DFT results

[SCAN] TiSSe, arsenic on the sulfur site in a sheet, 25% As doping (remark: doubtful: the average over energy may be far from the value at the Fermi level itself, and can even change the other way): electronic density of states near the Fermi level (within about 0.4 eV) = 0.243 states/eV per atom
[PET-MAD-S 1.6 (machine-learned potential)] NbMo2Al (No. 40): ΔEf = -0.26 eV atom⁻¹
[PBE+D3(BJ)] ordered InSe0.5S0.5 (No. 187), bismuth on the selenium site, 1 in every 8 substituted: energy of substitution = 2.04 eV
[MEAM (force field)] L12 TiPd3 (Pm-3m), (111) surface, 4.5 Å film: specific surface energy = 2.03 J/m^2
[HSE06@PBE] (001) ordered Ge0.25Si0.75 surface (No. 10), hydrogen-terminated film, 20.3 Å thick: E_vac − E_VBM = 4.71 eV
[r2SCAN] LiBiI4 (No. 74): ΔEf = -0.96 eV atom⁻¹
[PBE] LiLa2TaO6 (P21/c), (010) surface, 11.5 Å film: EA = 2.05 eV
[PBE+D3(BJ)] TaNbO2S2 (No. 8), 2D sheet, 2-layer-thick film: calculated electronic band gap = 0.00 eV
[PBEsol] AuCu3Sn4 (No. 164), manganese on the copper site (next to 1 Au, 1 Cu and 6 Sn), 1 in every 12 substituted: cell length a = 4.170 angstrom, c-axis lattice parameter = 10.26 angstrom, mean dopant–neighbour distance over the 8 closest atoms = 2.663 angstrom, change in average atomic volume = 0.026 %
[PBEsol] silver sulfide (Ag2S) (No. 63), bromine on the sulfur site, biaxial ε∥ = -2.4% on (001), doping level 1/8: energy of substitution = 1.09 eV
[PBEsol] ordered Sn0.25Ge0.75O2 (No. 47): volume per atom = 10.1 Å³ per atom
[PBEsol] Mn3PtNi2Sb3 (No. 156), neutral vacant antimony site (next to 6 Mn, 1 Ni and 3 Pt), 36-atom simulation cell: electronic density of states near the Fermi level (within about 0.4 eV) = 0.370 states/eV per atom, spin polarization around the Fermi energy = 39.71 %, cell spin magnetic moment = 48.46 Bohr magnetons, max. atomic spin moment ms = 3.831 Bohr magnetons
[LDA] Co2Cu2Al (No. 44) (remark: doubtful: it includes the strain energy of another functional's geometry): ΔEf = -0.09 eV atom⁻¹
[PBE+D3(BJ)] In2AlSbAs2 (P3m1) (remark: doubtful: it includes the strain energy of another functional's geometry): ΔEf = -0.14 eV atom⁻¹
[PBEsol] (11-20) CdHgSTe surface (No. 156), film thickness 8.7 Å: specific surface energy = 0.16 J/m^2
[r2SCAN] β-lithium antimonide, neutral hydrogen in an interstitial position, 32-site supercell, μ_Sb at the Sb-rich limit (remark: doubtful: it includes the strain energy of another functional's geometry): ΔEf = 1.35 eV
[PBE] (110) NiCuAl2 surface (No. 123), film thickness 6.2 Å: work function φ = 4.63 eV
[PBE] Cu2SnS3 (Cc), Hg substituting for Cu (site 2 of 2), 25% Hg: cell length a = 6.877 angstrom, length of lattice vector b = 11.92 angstrom, c-axis lattice parameter = 6.987 angstrom, mean dopant–neighbour distance over the 4 closest atoms = 2.616 angstrom, change in average atomic volume = 9.207 %
[PBE+D3(BJ)] Hf2TiSe6 (No. 12), indium on the hafnium site, 25% In doping: cell length a = 13.56 angstrom, length of lattice vector b = 3.660 angstrom, c-axis lattice parameter = 8.720 angstrom, mean dopant–neighbour distance over the 6 closest atoms = 2.743 angstrom, change in average atomic volume = 0.885 %
[r2SCAN] alpha′-Ag3In (Pm-3m), Cu substituting for Ag, 1 in 24 (remark: doubtful): electronic density of states near the Fermi level (within about 0.4 eV) = 0.307 states/eV per atom
[AM05] AlGaP2 (P-4m2): max. Γ phonon freq. (computed cell) = 440.6 1/cm, mixing energy relative to AlP and GaP in the F-43m structure = 3.748 meV per atom
[PBE+D3(BJ)] Bi3SbI12 (No. 146): volume per atom = 41.8 Å³ per atom
[r2SCAN] lanthanum scandate (LaScO3) (No. 11) (remark: doubtful): directional harmonic mean hole mass ⟨1/mh*⟩⁻¹ = 2.374 mₑ
[MS2] tantalum (Ta) (No. 229): electronic density of states near the Fermi level (within about 0.2 eV) = 1.346 states/eV per atom, average band velocity magnitude at EF = 5.902 10⁵ m/s